First-principles data

[r2SCAN+rVV10] InSbS₃(001) on top of bixbyite-type Pr₂O₃(110): ideal work of separation (W_sep) = 0.56 J m-2, shortest interatomic distance across the interface = 1.99 Å, potential step due to the interface dipole = 1.72 eV
[r2SCAN+rVV10] body-centered cubic W(100) on top of Ti₅Si₄(001): ideal work of separation (W_sep) = 5.30 J m-2, shortest interatomic distance across the interface = 2.46 Å, CPD = 0.40 eV
[r2SCAN+rVV10] Ga₂Se₃(010) on top of GaP(110): ideal work of separation (W_sep) = 1.39 J m-2, shortest interatomic distance across the interface = 2.32 Å, potential step due to the interface dipole = -0.53 eV
[r2SCAN+rVV10] Cu₃Au(100) on top of Se(101̄0) (remark: this method failed a lab check: work of separation): ideal work of separation (W_sep) = 1.84 J m-2
[r2SCAN+rVV10] R-3 CrBr3(0001) on Pnnm FeSe2(001): ideal work of separation (W_sep) = 0.57 J m-2, shortest interatomic distance across the interface = 3.44 Å, potential step due to the interface dipole = 0.21 eV
[r2SCAN+rVV10] MgSe(100) on top of GaSb(100): ideal work of separation (W_sep) = 0.37 J m-2, shortest interatomic distance across the interface = 2.68 Å, potential step due to the interface dipole = -0.76 eV
[r2SCAN+rVV10] Hf(0001) on top of HfW₂(111): ideal work of separation (W_sep) = 6.43 J m-2, shortest interatomic distance across the interface = 2.90 Å, CPD = -0.39 eV
[r2SCAN+rVV10] Im-3m Fe(100) on I-42d CaGeN2(001) (remark: this method failed a lab check: work of separation): ideal work of separation (W_sep) = 2.64 J m-2
[r2SCAN+rVV10] Sb₂Te₃(0001) on top of Na₂Se(111): ideal work of separation (W_sep) = 0.25 J m-2, shortest interatomic distance across the interface = 3.23 Å, potential step due to the interface dipole = 0.48 eV
[r2SCAN+rVV10] Re(0001) on BeAl2O4(100) (olivine structure) (remark: this method failed a lab check: a work of adhesion's change between two substrates): separation work = 1.67 J m-2, W_ad (capped at 2γ_metal) = 1.67 J m-2, contact angle (CA) = 119 degrees
[r2SCAN+rVV10] LiZn(100) on top of ThOTe(001) (remark: this method failed a lab check: work of separation): ideal work of separation (W_sep) = 0.75 J m-2
[r2SCAN+rVV10] ZnSe(110) on top of CaF₂(110): ideal work of separation (W_sep) = 0.63 J m-2, shortest interatomic distance across the interface = 2.09 Å, potential step due to the interface dipole = 2.12 eV
[r2SCAN+rVV10] Bi₂S₃(100) on top of PrScO₃(100): ideal work of separation (W_sep) = 0.70 J m-2, shortest interatomic distance across the interface = 2.44 Å, potential step due to the interface dipole = 0.48 eV
[r2SCAN+rVV10] YB₆(110) on top of CdSiAs₂(101) (remark: this method failed a lab check: work of separation): ideal work of separation (W_sep) = 1.07 J m-2
[r2SCAN+rVV10] Fm-3m Al(110) on Pn-3m Ag2O(110) (remark: this method failed a lab check: work of separation): ideal work of separation (W_sep) = 5.33 J m-2
[r2SCAN+rVV10] AgTaF₆(001) on top of Rb₂PtCl₆(100): ideal work of separation (W_sep) = 0.49 J m-2, shortest interatomic distance across the interface = 2.51 Å, potential step due to the interface dipole = 1.93 eV
[r2SCAN+rVV10] Pm-3m VRh3(110) on F-43m AlSb(110) (remark: this method failed a lab check: work of separation): ideal work of separation (W_sep) = 3.51 J m-2
[r2SCAN+rVV10] CuInTe₂(110) on top of PbTe(110): ideal work of separation (W_sep) = 0.73 J m-2, shortest interatomic distance across the interface = 2.65 Å, potential step due to the interface dipole = 0.43 eV
[r2SCAN+rVV10] Ta₂N(0001) on top of GaS(0001) (remark: this method failed a lab check: work of separation): ideal work of separation (W_sep) = 2.07 J m-2
[r2SCAN+rVV10] InN(112̄0) on top of CuBr(110): ideal work of separation (W_sep) = 0.90 J m-2, shortest interatomic distance across the interface = 1.84 Å, potential step due to the interface dipole = -0.56 eV
[r2SCAN+rVV10] CaCd₂P₂(0001) on top of Ag₅SbS₄(110): ideal work of separation (W_sep) = 0.50 J m-2, shortest interatomic distance across the interface = 2.51 Å, potential step due to the interface dipole = -0.55 eV
[r2SCAN+rVV10] C2/c Bi2Se3O10(110) on Pnma CuSbS2(001): ideal work of separation (W_sep) = 0.23 J m-2, shortest interatomic distance across the interface = 2.10 Å, potential step due to the interface dipole = -0.71 eV
[r2SCAN+rVV10] TiSi₂(111) [Fddd] on top of MgTi₂O₅(001) (remark: this method failed a lab check: work of separation): ideal work of separation (W_sep) = 0.98 J m-2
[r2SCAN+rVV10] TaB₂(101̄1) on top of Y₂SiO₅(201̄) (remark: this method failed a lab check: work of separation): ideal work of separation (W_sep) = 0.92 J m-2
[r2SCAN+rVV10] ZrS₂(0001) on top of Ca₂Pt₃O₈(0001): ideal work of separation (W_sep) = 0.58 J m-2, shortest interatomic distance across the interface = 3.02 Å, potential step due to the interface dipole = 2.41 eV
[r2SCAN+rVV10] I4/mmm In(101) on F-43m AlSb(111)B (remark: this method failed a lab check: work of separation): ideal work of separation (W_sep) = 0.98 J m-2
[r2SCAN+rVV10] P4/nmm WO3(001) on I41/a SrZnF4(001): ideal work of separation (W_sep) = 0.98 J m-2, shortest interatomic distance across the interface = 2.01 Å, potential step due to the interface dipole = -0.11 eV
[r2SCAN+rVV10] RhSi(110) on top of SrNbO₃(100): ideal work of separation (W_sep) = 2.12 J m-2, shortest interatomic distance across the interface = 1.72 Å, CPD = 2.81 eV
[r2SCAN+rVV10] two-layer Pd₂SbTe₂ (remark: this method failed a lab check: work of separation): work of adhesion (W_ad) = 0.594 J m-2
[r2SCAN+rVV10] SrCaSn(100) on top of BeS(110): ideal work of separation (W_sep) = 0.64 J m-2, shortest interatomic distance across the interface = 2.66 Å, potential step due to the interface dipole = -1.68 eV
[r2SCAN+rVV10] Rh(001) deposited on MoN-terminated MoN(112̄0): separation work = 4.34 J m-2, W_ad (capped at 2γ_metal) = 4.34 J m-2, contact angle (CA) = 66 degrees, metal–substrate distance = 1.91 Å
[r2SCAN+rVV10] Im-3m Nb(110) on R-3m B6As(01-12) (remark: this method failed a lab check: work of separation): ideal work of separation (W_sep) = 3.98 J m-2